Q: What does ωB97M-V give for the gas-phase reaction Hf(OMe)3(OEt) → HfH(OMe)3 + MeCHO?
A: The size of the imaginary frequency along the reaction coordinate at the transition state is 81 cm⁻¹, the length of the C-H bond being cleaved at the first-order saddle point is 2.162 angstrom, the length of the Hf-O bond being cleaved at the first-order saddle point is 2.392 angstrom and the d(Hf-H) of the forming bond in the transition state is 1.901 angstrom.

Task: estimate the ωB97M-V/C-PCM//B3LYP-D4 result for the aqueous oxidation of the Si-H bond of Si(SiH3)3-H (a cluster model of silicon) by H2O2 with H3O⁺ (3 further explicit waters, etchant at 1 mol/L, its parts already together, one-step oxidation) (remark: this method missed its lab check).
Answer: free energy of the pre-reaction complex with respect to the isolated reactants at 25 °C 29.6 kJ mol⁻¹ and Gibbs free energy change from the separated reactants to the product complex at 25 °C -388.8 kJ mol⁻¹

Q: What does RPBE give for a single Mo adatom on Co(0001) with Zn in a quarter of its top layer (remark: the same calculation in r2SCAN+rVV10 missed its lab check on metal adatoms; the added element's arrangement is assumed)?
A: The adsorption energy referenced to the isolated gas-phase atom (negative if bound) is -3.469 eV.

Q: What does TASK give for vacant O site near the junction of SiO<sub>2</sub> with the (110) surface of Si (5.5 Å into the amorphous SiO2 from interface 2, at a site bonded to 2 Si) (remark: one site in one model; shallow levels aren't counted)?
A: The thermodynamically stable charge state across the entire band gap of Si is 0.00 e.